First-principles data

When a surface Ir atom (bonded to 9 Ir, and to O of the adsorbate; 1.2 Å below the adsorbate-free surface's top heavy atom) beside intact adsorbed SiMe3(OMe) on Ir(111)-(2×2) with 0.25 ML of O in fcc sites (at a coverage of 0.98/nm²) is calculated with r2SCAN on r2SCAN+rVV10 geometries (remark: a bond of the surface opens), the Bader charge on Ir in the ground state is 0.11 e and the net Bader charge of the core-ionized iridium atom, core-hole charge included is -0.06 e.
We ran transition-state theory on HSE06-D3(BJ)//r2SCAN+rVV10 on the reaction [C2H3O2]* + Hf(MeCp)2Me(OMe) → Me* + [C2H3O2]Hf(MeCp)2(OMe) (Hf(MeCp)2Me(OMe) = methoxo(methyl)bis(methylcyclopentadienyl)hafnium) at a full inhibitor layer of acetic acid (bound by AcOH + OH* → C2H3O2* + H2O; 3.4 per nm²) on amorphous SiO2 with 4.1 OH per nm² (1.45 nm² cell, gas at 10 Pa) (remark: not checked against measurements; an unconfirmed saddle; one patch of a glass that a learned potential made; the separated products may be too high; the slab has a lower form; with estimated vibrations) and found that its log10 of the site-normalized net reaction rate in s⁻¹ at 150 °C, with competing channels neglected is -17.4, its log10 of the site-normalized net reaction rate in s⁻¹ at 250 °C, with competing channels neglected is -14.7 and its log10 of the site-normalized net reaction rate in s⁻¹ at 350 °C, with competing channels neglected is -12.9.
When an O atom (bonded to 1 In, 1 Ga and 1 Zn; 3.77 Å from the defect) at an O vacancy (charge 0; the missing O was bonded to 1 In, 2 Ga and 1 Zn; nearest metals In at 1.6 Å, Zn at 2.0 Å, Ga at 2.3 Å, Ga at 2.5 Å and Ga at 2.8 Å) in InGaZnO4 in the amorphous phase is calculated with HSE06 on r2SCAN geometries (remark: such values missed their lab check; a learned potential made the glass; the sign means little, as η is near 1), the ¹⁷O C_Q is -4.55 MHz.
We ran binary-encounter-Bethe (BEB) theory on Hartree-Fock orbitals with an ωB97M-V threshold on gaseous YHEt2 (name: diethylhydridoyttrium) (remark: not checked against measurements; Hartree-Fock's electronic state may differ from DFT's) and found that its total electron-impact ionization cross section at 70 eV is 17.1 Å², its total electron-impact ionization cross section at 100 eV is 16.3 Å², its total electron-impact ionization cross section at 200 eV is 12.6 Å², its total electron-impact ionization cross section at 500 eV is 7.26 Å² and its total electron-impact ionization cross section at 1000 eV is 4.37 Å².
We ran PBEsol on r2SCAN+rVV10 geometries on a freestanding (101)-oriented HfO2 thin film 8 cation layers thick, cut from the ferroelectric orthorhombic Pca2_1 phase (polarized along c, with OH⁻ and H⁺ bound to the positive and negative surfaces respectively, each at a coverage of 2 per 36 Å²) (remark: not checked against measurements; sensitive to the arrangement of H) and found that its E_vac at the face with positive polarisation charge referenced to E_vac at the face with negative polarisation charge is 0.00 eV.
We ran r2SCAN+rVV10 with HSE06 band edges on Cr on In's site in In3AlAs4 (P-43m) (an ordered alloy) (remark: unreliable, as a larger cell changes the relaxation energy greatly; this method missed its lab check on levels) and found that its structural relaxation energy after a defect of charge +1 captures an electron is 0.21 eV and its mean energy of the phonons coupled to electron capture by a center of charge +1 is 22 meV.
We ran r2SCAN+rVV10 on a freestanding (001)-oriented ZrO2 thin film 4 cation layers thick, cut from the ferroelectric orthorhombic Pca2_1 phase (polar axis along c, clean surfaces, labeled by the as-cut polarization) (remark: this method missed its lab check; the film left that phase as it relaxed, and what it became depends on the search) and found that its relative change in interlayer spacing from the bulk value for cation layers 1 and 2 (layer 1 at the positive face of the polarisation) is 5.1 %, its relative change in interlayer spacing from the bulk value for cation layers 2 and 3 (layer 1 at the positive face of the polarisation) is 5.1 % and its relative change in interlayer spacing from the bulk value for cation layers 3 and 4 (layer 1 at the positive face of the polarisation) is 5.1 %.
We ran DFT-r2SCAN on an O atom (bonded to 4 In; 3.12 Å from the defect) at interstitial H (charge -1; as H on metal; nearest metals In at 1.8 Å, In at 2.0 Å, In at 2.5 Å, In at 3.3 Å and In at 3.7 Å) in In2O3 in the amorphous phase (remark: such values missed their lab check; a learned potential made the glass; usually not the lowest form at this charge) and found that its ¹⁷O C_Q is 2.39 MHz and its quadrupolar asymmetry parameter η_Q is 0.17.
We ran rev-vdW-DF2//r2SCAN+rVV10 on atomic N adsorbed on bare β-Ga2O3(010) (coverage 0.73 per nm²) (remark: not checked against measurements; the surface is metastable, as it has a lower form; a bond of the surface opens) and found that its E_slab+ads − E_slab − E_ads,free is -2.69 eV and its adsorption energy with respect to 1/2 N2(g) is 2.46 eV.
When the gas-phase reaction MoO2Br2 + Si(OH)(OSiH3)3 → MoO(OSi(OSiH3)3)(OH)Br2 (second reactant: a molecular model of a lone silanol; surface modeled: silica) is calculated with ωB97X-D3(BJ), the interatomic distance of the former H–O bond in the product is 4.09 angstrom, the MBO of the broken H–O bond in the product is 0.00, the length of the newly formed Mo–O bond in the product is 1.83 angstrom, the Mo–O Mayer bond order in the product (new bond) is 0.99, the length of the newly formed H–O bond in the product is 0.96 angstrom and the H–O Mayer bond order in the product (new bond) is 0.93.
We ran r2SCAN+rVV10//rev-vdW-DF2 on the reaction chd* → cyclo[CH2CHCHCHCHCH]* + H* on Mo/N-terminated β-Mo2N(001) (chd: 1,3-cyclohexadiene) (remark: not checked against measurements) and found that its reaction energy E_rxn, non-interacting separate adsorbates is -0.28 eV.
When benzoic acid adsorbed on amorphous Al2O3 with 7.2 OH per nm² (1.11 nm² cell) is calculated with transition-state theory on rev-vdW-DF2//r2SCAN+rVV10 (remark: not checked against measurements; includes a surface proton's move; one patch of a glass that a learned potential made; the slab has a lower form), the activation energy for molecular desorption from the Arrhenius equation at 250 °C is 1.42 eV, the log10 of the rate constant for non-dissociative desorption in s⁻¹ at 150 °C is 2.0, the log10 of the rate constant for non-dissociative desorption in s⁻¹ at 250 °C is 5.3, the log10 of the rate constant for non-dissociative desorption in s⁻¹ at 350 °C is 7.5 and the log10 of the rate constant for non-dissociative desorption in s⁻¹ at 450 °C is 9.0.
When the gas-phase reaction HfI4 + Si(OCH3)(OSiH3)3 → Hf(OSi(OSiH3)3)I3 + CH3I (second reactant: a molecular model of a methoxy group; surface modeled: silica) is calculated with transition-state theory with Eckart tunneling on PBE0-D3(BJ)//ωB97X-D3(BJ) (remark: not checked against measurements; another of the model's groups binds in the highest saddle, which may lie too low), the decadic logarithm of the reaction rate constant in cm³ per molecule per second at 100 °C in the high-pressure limit is -34.4, the decadic logarithm of the reaction rate constant in cm³ per molecule per second at 200 °C in the high-pressure limit is -30.7, the decadic logarithm of the reaction rate constant in cm³ per molecule per second at 300 °C in the high-pressure limit is -28.3 and the decadic logarithm of the reaction rate constant in cm³ per molecule per second at 400 °C in the high-pressure limit is -26.4.
When the gas-phase dissociation PtBr2(CO)⁻ → PtBr2⁻ + CO is calculated with ωB97M-V//ωB97X-D3(BJ) (remark: not checked against measurements), the dissociation energy at 0 K is 1.10 eV.
We ran DFT-r2SCAN on an In atom (bonded to 6 O; to 5 O without the defect; 2.72 Å from the defect) at an O vacancy (charge +2; the missing O was bonded to 2 In and 1 Zn; nearest metals In at 2.3 Å, Zn at 2.3 Å, In at 2.7 Å, Zn at 2.8 Å and Zn at 2.9 Å) in amorphous In-Zn oxide (In:Zn = 1:3) (remark: such values missed their lab check, which had only other elements; a learned potential made the glass; the sign means little, as η is near 1) and found that its ¹¹⁵In quadrupolar coupling constant C_Q is 261 MHz and its quadrupolar asymmetry parameter η_Q is 0.95.
We ran DFT-HSE06 on Sb on Si's site next to interstitial C in diamond cubic Si (Fd-3m) (charge +2, spin 1/2, about Cs symmetry, nucleus: Si with 1 C at 1.85 Å and 3 Si at 2.34 to 2.43 Å, 1.85 Å from the atom with the most spin) (remark: the isotropic part lacks core polarization) and found that its isotropic HFCC of ²⁹Si is 31.3 MHz and its silicon-29 dipolar hyperfine coupling constant (A∥ − A_iso)/2 is -0.95 MHz.